Computed values

lone Mg ad-atom on Zn(0001) by r2SCAN+rVV10 → shortest interatomic distance to Zn at the top of the lowest hopping barrier 2.81 Å, height above the topmost atom of the clean surface at the saddle point of the lowest-barrier hop 2.53 Å, QTAIM (Bader) charge at the saddle point of the lowest-barrier hop 0.57 e, absolute value of the Hirshfeld-projected spin moment on the adatom, easiest-hop TS 0.00 μ_B
hydroxylated monoclinic HfO2(-111) surface (2.3 terminal OH/nm², 2.3 bridging OH/nm²), surface Hf atom (bonded to 7 O; 1.6 Å below the adsorbate-free surface's top heavy atom) beside intact adsorbed GeCl4, 0.76 nm⁻² coverage by PBEsol ΔSCF on r2SCAN+rVV10 geometries (remark: its lab check passed, but had no case like this; its calibration, in a metal, may not carry over; at best metastable, as a reacted form is lower; less sure for a transition metal in a compound) → Hf 4f7/2 binding energy (referenced to the vacuum level of the adsorbate-free surface, calibrated to one measured line) 21.20 eV
gaseous RuH2, name: ruthenium dihydride by binary-encounter-Bethe (BEB) theory on G0W0 levels//ωB97X-D3(BJ) (remark: not checked against measurements) → total ionisation cross section σ_ion for 10 eV electrons 0.482 Å², total ionisation cross section σ_ion for 12 eV electrons 1.38 Å², total ionisation cross section σ_ion for 15 eV electrons 2.92 Å², total ionisation cross section σ_ion for 20 eV electrons 4.84 Å², total ionisation cross section σ_ion for 30 eV electrons 6.96 Å², total ionisation cross section σ_ion for 50 eV electrons 8.29 Å²
TaC (Fm-3m), in shear on (110) along [1-10], other stresses relaxed by r2SCAN meta-GGA (remark: past the first instability in r2SCAN) → Ta-C bond length (most elongated bond of this type) under a shear strain of 24.5% 2.617 Å
amorphous Ga-Zn oxide (Ga:Zn = 2:1), O atom (bonded to 1 Ga and 3 Zn; 2.47 Å from the defect) at an O vacancy (charge 0; the missing O was bonded to 2 Ga and 1 Zn; nearest metals Zn at 1.6 Å, Ga at 1.7 Å, Ga at 2.4 Å, Ga at 3.1 Å and Ga at 3.2 Å) by LAK on r2SCAN geometries (remark: such values missed their lab check; a learned potential made the glass) → nuclear quadrupole coupling constant C_Q of ¹⁷O -2.90 MHz
beta-N4Si3, Si-Hf pair (Si_N–Hf_Si), most favourable atomic arrangement for each defect charge by r2SCAN meta-GGA (remark: the pair may not be bound; not checked against measurements) → lowest principal value of the elastic dipole tensor for q = -1, E_F = E_VBM (positive = expansive) 13.4 eV, elastic dipole P_mid (intermediate eigenvalue, positive for outward expansion of the crystal), charge -1, E_F = VBM 19.7 eV, largest principal value of the elastic dipole tensor in charge state -1 with the Fermi level at the VBM (positive for lattice expansion) 35.7 eV
step HCOOH* → CHOH* + O* on hfac-precovered Ir(111) (1.9 hfac/nm²), 1.61 nm² cell, hfac: hexafluoroacetylacetonate by harmonic transition-state theory on r2SCAN+rVV10//rev-vdW-DF2 (remark: the same calculation in rev-vdW-DF2 missed its lab check on clean surfaces' barriers) → log₁₀ of the forward rate constant k_f (s⁻¹) at 200 °C 2.4, log₁₀ of the forward rate constant k_f (s⁻¹) at 300 °C 4.0, log₁₀ of the forward rate constant k_f (s⁻¹) at 400 °C 5.1, log10 of the reverse rate constant in s⁻¹ at 300 °C, per site at unit coverages 5.7
SiO2(101) (α-cristobalite, 4.9 single silanols/nm²), band of the Si-O stretch of O bonded to Hf and Si (mixed with the Hf-O stretch of O bonded to Hf and Si; one mode per cell) at the reacting site before the step Hf-O-H* + InMe3 → Hf-O-InMe2* + CH4 (earlier: HfCl4 binds at O-H and loses Cl as HCl, then H2O replaces the grafted group's Cl with OH, releasing HCl (three times)), 1.6 nm² supercell by GGA-PBEsol → average interatomic distance in the bonds that stretch 1.619 Å
(110) surface of tungsten carrying 0.9 F per nm² on the terrace, etch step *WO2F + *F → WO2F2(g) (the W is an adatom, and takes F from the terrace), surface unit cell of 1.13 nm² by r2SCAN+rVV10 (remark: the saddle may be that of another motion) → r(W-F) at the TS, bond formed 3.34 Å, lower bound on the imaginary frequency of the transition state 119 1/cm
cubic AlNi (Pm-3m), randomly placed B atoms on Al sites, Al-site fraction 12%, overall site fraction 6.1/100, no phonons, direction-averaged by PBEsol + Kubo-Greenwood (remark: many defects may have changed form on relaxing) → ρ_0 35.9 μΩ·cm, residual electrical resistivity normalized by defect concentration 5.9 μΩ cm per % of sites
initially bare rutile GeO2(110), after adsorbing 3.7 HBr per nm², 1.07 nm² cell by r2SCAN+rVV10 (remark: from a provisional projection; sensitive to the slab's thickness) → bond-averaged Br-Ge ICOHP for added Br atoms with Ge coordination number 1 -4.74 eV, mean ICOBI per Br–Ge bond, added Br with 1 Ge neighbors 0.68
bare silicon (001) surface with a 2×1 reconstruction, band of the symmetric Si-Cl stretch of Cl bonded to Si (mixed with the Si-Si stretch of Si bonded to three Cl and Si; the higher in wavenumber of 2 such; one mode per cell) at the reacting site after the step SiHCl3(g) → SiCl3* + H* (at the two atoms of one dimer (bare Si and bare Si)), 2.4 nm² supercell by GGA-PBEsol (remark: the product may have lower forms) → average interatomic distance in the bonds that stretch 2.061 Å